Ni₅Be₄B (P4/m) was studied in DFT (r2SCAN), where its mass density equals 6.65 g/cm3, its energy above the convex hull of competing phases equals 35 meV per atom, its cohesive energy (E_coh) equals 4.85 eV/atom and its electronic DOS g(EF) equals 0.41 per eV per atom.

CuNi₃O₄ (Cmmm) was studied in DFT (r2SCAN), where its mass density equals 6.88 g/cm3, its energy above the convex hull of competing phases equals 40 meV per atom and its cohesive energy (E_coh) equals 4.68 eV/atom.

Within r2SCAN+U, MnTi₃O₆ (P1) is found to have a mass density of 4.51 g/cm3 and an energy above the convex hull of competing phases of 12 meV per atom.

Nb₄VS₈ (P6₃/mmc) was studied in DFT-PBEsol, where its mass density equals 5.01 g/cm3 and its electronic DOS g(EF) equals 0.36 per eV per atom.

Ba3Re2O9 (R-3m) was studied in DFT-PBE, where its mass density equals 7.71 g/cm3, its energy above the convex hull of competing phases equals -7 meV per atom, its cohesive energy (E_coh) equals 5.82 eV/atom and its electronic DOS g(EF) equals 0.40 per eV per atom.

Y2Pt2In (P4/mbm) was studied in DFT-PBE, where its mass density equals 10.15 g/cm3, its energy above the convex hull of competing phases equals 23 meV per atom, its cohesive energy (E_coh) equals 5.44 eV/atom and its electronic DOS g(EF) equals 0.64 per eV per atom.

TmPd₂Sn (Fm3̄m) was studied in DFT-PBE, where its mass density equals 10.85 g/cm3, its energy above the convex hull of competing phases equals -35 meV per atom and its electronic DOS g(EF) equals 0.45 per eV per atom.

Within r2SCAN+U+rVV10, iron(III) oxide bromide (P2₁/c) is found to have a mass density of 4.00 g/cm3 and an energy above the convex hull of competing phases of 101 meV per atom.

rubidium ferrite (Pna2₁) was studied in r2SCAN+U, where its mass density equals 4.17 g/cm3 and its energy above the convex hull of competing phases equals 7 meV per atom.

SrNi₄Si₂ (I4/mcm) was studied in DFT (r2SCAN), where its mass density equals 6.42 g/cm3, its cohesive energy (E_coh) equals 4.67 eV/atom and its electronic DOS g(EF) equals 0.55 per eV per atom.

Within DFT (r2SCAN), niobium tin carbide MAX phase (P6₃/mmc) is found to have a mass density of 8.25 g/cm3, an energy above the convex hull of competing phases of -32 meV per atom and an electronic DOS g(EF) of 0.40 per eV per atom. Experimentally, Nb2SnC (P63/mmc) has a density of 8.4 g/cm³ (theoretical density from lattice parameters).

Hf₂Re₃Ir (P6₃/mmc) was studied in DFT (r2SCAN), where its mass density equals 18.10 g/cm3, its energy above the convex hull of competing phases equals 64 meV per atom, its cohesive energy (E_coh) equals 7.61 eV/atom and its electronic DOS g(EF) equals 0.70 per eV per atom.

Within DFT (r2SCAN), Cs2(AsF6)F (R-3) is found to have a mass density of 3.94 g/cm3, an energy above the convex hull of competing phases of 77 meV per atom and a cohesive energy (E_coh) of 3.67 eV/atom.

Within r2SCAN+rVV10, niobium dioxide fluoride (P3₁21) (non-spin-polarized) is found to have a mass density of 4.01 g/cm3 and a cohesive energy (E_coh) of 6.45 eV/atom. Measurements on NbO2F (cubic, Pm-3m) find a density of 4 g/cm³ (298 K).

Pd2PtCu (P42/mmc) was studied in DFT (r2SCAN), where its mass density equals 13.71 g/cm3, its energy above the convex hull of competing phases equals 32 meV per atom, its cohesive energy (E_coh) equals 4.51 eV/atom and its electronic DOS g(EF) equals 1.08 per eV per atom.

Tl₃FeF₆ (P2₁/c) was studied in r2SCAN+rVV10, where its mass density equals 7.31 g/cm3, its energy above the convex hull of competing phases equals -11 meV per atom and its cohesive energy (E_coh) equals 3.97 eV/atom.

Within r2SCAN+U, LiV₂F₆ (R3) is found to have a mass density of 3.51 g/cm3 and an energy above the convex hull of competing phases of 39 meV per atom.

Nb₂V₃Si₃ (Ibam) was studied in DFT (r2SCAN), where its mass density equals 6.20 g/cm3, its cohesive energy (E_coh) equals 5.74 eV/atom and its electronic DOS g(EF) equals 0.50 per eV per atom.

Within r2SCAN+rVV10, Ba3H3O (P-31m) is found to have a mass density of 4.58 g/cm3, a cohesive energy (E_coh) of 3.51 eV/atom and an electronic DOS g(EF) of 0.177 per eV per atom.

Ag₂F₉ (P321) was studied in DFT-PBE, where its mass density equals 3.55 g/cm3, its energy above the convex hull of competing phases equals 85 meV per atom, its cohesive energy (E_coh) equals 2.07 eV/atom and its electronic DOS g(EF) equals 0.51 per eV per atom.

Sc₂V₅O₈ (C222) was studied in r2SCAN+U, where its mass density equals 4.91 g/cm3 and its energy above the convex hull of competing phases equals 44 meV per atom.

Li₄Ag₂F₁₁ (Amm2) was studied in DFT (r2SCAN), where its mass density equals 3.67 g/cm3, its energy above the convex hull of competing phases equals 49 meV per atom and its cohesive energy (E_coh) equals 3.31 eV/atom.

Within DFT-PBE, TiNi₂ZnSb₂ (I4̄2d) is found to have a mass density of 7.46 g/cm3, a cohesive energy (E_coh) of 3.97 eV/atom and an electronic DOS g(EF) of 0.02 per eV per atom.

Zr₃Pd₃Ga₂Te (P3m1) was studied in DFT (r2SCAN), where its mass density equals 7.80 g/cm3 and its cohesive energy (E_coh) equals 4.90 eV/atom.

RbKO₂ (Imm2) was studied in DFT (r2SCAN), where its mass density equals 3.15 g/cm3, its energy above the convex hull of competing phases equals 10 meV per atom and its cohesive energy (E_coh) equals 2.96 eV/atom.

Li4NiWO6 (C2) was studied in DFT-PBE, where its mass density equals 5.61 g/cm3, its energy above the convex hull of competing phases equals 55 meV per atom and its cohesive energy (E_coh) equals 5.13 eV/atom.

Within DFT-PBE, BaTi₆S₈ (R3̄) is found to have a mass density of 3.66 g/cm3, an energy above the convex hull of competing phases of 124 meV per atom, a cohesive energy (E_coh) of 5.32 eV/atom and an electronic DOS g(EF) of 0.78 per eV per atom.

K₄MnO₃I₂ (C2/m) was studied in r2SCAN+rVV10, where its mass density equals 3.11 g/cm3, its energy above the convex hull of competing phases equals 30 meV per atom and its cohesive energy (E_coh) equals 3.70 eV/atom.

Within r2SCAN+U, LiNi₂MnO₄ (C2/c) is found to have a mass density of 5.56 g/cm3 and an energy above the convex hull of competing phases of 47 meV per atom.

K₂HfIrO₆ (Fm3̄m) was studied in DFT (r2SCAN), where its mass density equals 7.09 g/cm3, its energy above the convex hull of competing phases equals -33 meV per atom, its cohesive energy (E_coh) equals 5.30 eV/atom and its electronic DOS g(EF) equals 0.11 per eV per atom.

defect chalcopyrite zinc gallium sulfide was studied in DFT (r2SCAN), where its mass density equals 3.77 g/cm3 and its cohesive energy (E_coh) equals 3.60 eV/atom. Experiment gives it a density of 3.8 g/cm³ (defect chalcopyrite, structure uncertain).

Within DFT (r2SCAN), Mn3Ru (P4/mmm) is found to have a mass density of 7.95 g/cm3, an energy above the convex hull of competing phases of -90 meV per atom, a cohesive energy (E_coh) of 4.15 eV/atom and an electronic DOS g(EF) of 0.46 per eV per atom.